Compound	Space group	Case	Method	Remark	Result
interstitial O near the Si(001)/Si$_4$O$_5$N$_2$ interface	-	amorphous Si$_4$O$_5$N$_2$ layer, 0.1 Å away from interface 1, bonded to 2 silicon atom(s) when the charge is 0 and 2 when it is -2	hybrid DFT (HSE06)	one site in one model; one charge is only metastable; its rebonding leaves an atom further out short of a bond; this method missed its lab check; includes rebonding	mass-weighted structural difference between the equilibrium geometries in charge states 0 and -2 13.8 amu^½ Å
GaN	-	nitrogen self-interstitial neighboring an indium atom occupying a gallium lattice site (N$_{\mathrm{i}}$–In$_{\mathrm{Ga}}$), N↑ − N↓ equivalent to 1 μB at q = 0 and 0 μB at q = -1	hybrid DFT (HSE06)	the pair isn't bound at some charges	generalised configuration coordinate offset ΔQ between the 0 and -1 charge states 2.51 amu^½ Å; ΔR$_{max}$ between charge states 0 and -1 0.23 Å
rutile (TiO$_2$)	-	osmium atom occupying a titanium lattice site (Os$_{\mathrm{Ti}}$), N↑ − N↓ equivalent to 1 μB at q = -1 and 0 μB at q = -2	hybrid DFT (HSE06)	the spin is unsure; depends on the cell's size	generalised configuration coordinate offset ΔQ between the -1 and -2 charge states 3.23 amu^½ Å; ΔR$_{max}$ between charge states -1 and -2 0.16 Å
InGaZnO4	P2/m	Mg on Zn's site next to a vacancy of Zn, with its cations ordered, net spin 1 μB at charge -1 and 0 μB at charge -2	hybrid DFT (HSE06)	one charge is never the lowest (negative U)	generalised configuration coordinate offset ΔQ between the -1 and -2 charge states 3.81 amu^½ Å; ΔR$_{max}$ between charge states -1 and -2 0.27 Å